Calculated properties

When monoclinic PbGeSi4 (Cm, #8) is calculated with PET-OMat-S (machine-learned potential), the shear modulus (VRH average) is 39.30 GPa, the VRH Young's modulus is 98.08 GPa, the Poisson's ratio νH in the Hill approximation is 0.248, the polycrystalline longitudinal elastic wave velocity vl is 5.066 km s⁻¹, the vt (polycrystal) is 2.933 km s⁻¹ and the Debye temperature ΘD from the average sound velocity is 337.1 K.
When tetragonal Hg4S2SeTe (I-42m, #121) is calculated with Stillinger-Weber (force field), the shear modulus (VRH average) is 19.58 GPa, the VRH Young's modulus is 52.63 GPa, the elastic tensor component C11 is 76.08 GPa, the elastic tensor component C12 is 46.57 GPa, the elastic tensor component C13 is 46.61 GPa and the elastic tensor component C33 is 75.21 GPa.
When tetragonal Cs2KRbTe2 (P-4m2, #115) is calculated with PBEsol, the shear modulus (VRH average) is 4.56 GPa, the VRH Young's modulus is 12.17 GPa, the elastic tensor component C11 is 18.09 GPa, the elastic tensor component C12 is 10.17 GPa and the elastic tensor component C13 is 8.41 GPa.
We ran PET-MAD-S 1.6 (machine-learned potential) on monoclinic PbSn4Se5 (C2/m, #12) and found that its shear modulus (VRH average) is 24.87 GPa, its VRH Young's modulus is 63.83 GPa, its Poisson's ratio νH in the Hill approximation is 0.283, its polycrystalline longitudinal elastic wave velocity vl is 3.580 km s⁻¹, its vt (polycrystal) is 1.969 km s⁻¹ and its Debye temperature ΘD from the average sound velocity is 215.5 K.